DFT results

Formula; Space group; Functional; Remark; Top optical phonon [cm⁻¹]
Mn2Al2Ge; P-3m1; HSE06 hybrid DFT; "doubtful; without LO-TO splitting"; 319